Ge, Pt_{i} defect, neutral charge state by hybrid DFT (HSE06) (remark: from a small supercell, whose images affect the defect strongly) → distance from Pt to Ge (the 6 nearest Ge) 2.50 Å